Si, substitutional Ge next to an interstitial N atom, charge 0, spin 1/2, about Cs symmetry, nucleus: Si with 1 N at 1.77 Å and 4 Si at 2.33 to 2.66 Å, 2.66 Å from the atom with the most spin by PBEsol on HSE06 geometries → Voronoi atomic spin population ρ 0.026 electrons
baddeleyite-type HfO2, Cr substitutional on Hf, charge +2, spin 1, about C1 symmetry, nucleus: Hf with 7 O at 2.01 to 2.29 Å, 3.93 Å from the atom with the most spin by HSE06 (remark: a lower, rearranged state exists) → Voronoi atomic spin population ρ -0.011 electrons, PAW-sphere p spin population of the atom -0.001 electrons, d-orbital spin population in the atom's PAW sphere -0.011 electrons
4H-SiC in P63mc, #186, interstitial Ti atom, 4H polytype, charge 0, spin 1, about Cs symmetry, nucleus: Ti with 6 C at 2.13 to 2.36 Å and 6 Si at 2.20 to 2.46 Å, part of the defect and with the most spin by r²SCAN on HSE06 geometries (remark: the ground state is unsure) → Voronoi atomic spin population ρ 0.973 electrons